When trigonal Mn2BaF6 (P-31m) is calculated with hybrid DFT (HSE06), the ΔEf is -3.31 eV/atom.
When cubic Au4NiY (F-43m) is calculated with r2SCAN-L, the ΔEf is -0.19 eV/atom.
We ran MS0 on UPd2Al3 (P6/mmm) (remark: not the ground state; doubtful: it includes the strain energy of another functional's geometry) and found that its ΔEf is -0.57 eV/atom.
We ran MACE-MPA-0 (machine-learned potential) on orthorhombic Ni3PtPdCo3 (Fmmm) and found that its ΔEf is -0.01 eV/atom.